* ordered Cd$_{0.5}$Zn$_{0.5}$O(11$\bar{2}$0) (P3m1), 8.4 Å thick film: LDA electron affinity 5.40 eV
* alpha-NaHg(001), 5.3 Å thick film: GGA-PBE D(E) averaged from about 0.2 eV below to about 0.2 eV above E$_{F}$ 0.384 states/eV per atom
* ordered SrHf$_{0.5}$Zr$_{0.5}$O$_{3}$(001) (P2$_{1}$/c), 11.7 Å thick film: GGA-PBE mean nearest-neighbour distance 2.122 Å, film thickness (nucleus to nucleus) 10.68 Å, closest atom–atom distance 1.921 Å
* SrCa$_{2}$MgPb$_{2}$ (Pmn2$_{1}$): GGA-PBE computed HOMO-LUMO gap 0.000 eV
* MgCd$_{2}$Te$_{3}$(11$\bar{2}$0) (P3m1), 7.0 Å thick film: HSE06 computed lowest direct bandgap 2.507 eV
* ordered Ba$_{0.5}$Ca$_{0.5}$F$_{2}$(11$\bar{2}$0) (R$\bar{3}$m), 4.1 Å thick film: PBE0@PBE computed lowest direct bandgap 8.486 eV
* rock-salt KCl (Fm-3m), Rb substituting for K, 1 in 16: PBE+D3(BJ) substitution energy E$_{sub}$ 0.08 eV
* MoSSe, two-dimensional crystal: GGA-PBEsol average electron effective mass 0.55 m₀
* AlN (F-43m), (110) surface, 9.3 Å film: WC IP 5.73 eV [measured: AlN (P63mc): ionisation energy 9.5 eV (air-exposed epitaxial film, unchanged after sputter and anneal, synchrotron ARUPS)]
* ordered Hf$_{0.5}$Zr$_{0.5}$Zn(110) (P4mm), 4.3 Å thick film: MACE-MPA-0 (machine-learned potential) γ$_{surf}$ 1.32 J m⁻²
* YGaAlN$_{3}$(100) (P2$_{1}$), 15.3 Å thick film: HSE06@PBE computed VBM–CBM gap 3.05 eV
* ordered AlP$_{0.2}$Sb$_{0.8}$ (Imm2): GGA-PBEsol volume 27.3 Å3/atom
* Ag$_{8}$SO$_{3}$ (F$\bar{4}$3m): LDA direction-averaged hole mass m$_{h}$ (harmonic mean) 0.433 m₀
* PtSeTe(10$\bar{1}$0) (P$\bar{3}$m1), 17.0 Å thick film: GGA-PBEsol mean nearest-neighbour distance 2.575 Å, film thickness (nucleus to nucleus) 15.75 Å, closest atom–atom distance 2.479 Å
* Y$_{2}$LuScTa$_{4}$O$_{16}$ (C2): MACE-MPA-0 (machine-learned potential) volume 12.2 Å3/atom
* Hf$_{2}$TiS$_{6}$ (P$\bar{3}$m1), neutral Hf$_{\mathrm{Ti}}$, relative to the pure elements, supercell of 36 atoms: SevenNet-l3i5+D3(BJ) (machine-learned potential) formation energy E$_{f}$ -0.97 eV
* TaAs (I41md), (110) surface, 4.9 Å film: GGA-PBEsol mean nearest-neighbour distance 2.581 Å, film thickness (nucleus to nucleus) 4.021 Å, closest atom–atom distance 2.556 Å
* InSc2N3, (10-10) film, about 11 Å thick ({211} on the underlying cubic axes): GGA-PBE computed VBM–CBM gap 0.31 eV
* ordered In$_{0.25}$Ga$_{0.75}$Te (P3m1), Sn$_{\mathrm{In}}$, 1-in-4 replacement: LDA (remark: doubtful: it includes the strain energy of another functional's geometry) substitution energy E$_{sub}$ 0.84 eV
* ordered GaTe$_{0.5}$Se$_{0.5}$, two-dimensional crystal: GGA-PBE a 3.988 Å, lattice parameter b 23.27 Å, separation of the outermost nuclei along the surface normal 5.327 Å
* ordered Sn$_{0.25}$Ge$_{0.75}$(11$\bar{2}$0) (R3m), d$_{slab}$ = 8.3 Å, hydrogen termination: PBE+D3 computed lowest direct bandgap 0.971 eV
* montroydite (HgO) (Pnma), P substituting for O, 1 in 16: rVV10 computed widest gap in the density of states around E$_{F}$ 0.301 eV, computed HOMO-LUMO gap 0.301 eV [measured: undoped HgO (Pnma): band gap 2.15 eV (300 K)]
* ordered CoGe$_{0.5}$Si$_{0.5}$ (P2$_{1}$), neutral Co$_{\mathrm{Si}}$ (next to 7 Co, 3 Ge and 3 Si), relative to the pure elements, supercell of 32 atoms: SevenNet-l3i5 (machine-learned potential) formation energy E$_{f}$ 1.32 eV
* BiSb$_{5}$Te$_{9}$ (Cm), two-dimensional crystal, 1 layer thick: HSEsol computed lowest direct bandgap 1.229 eV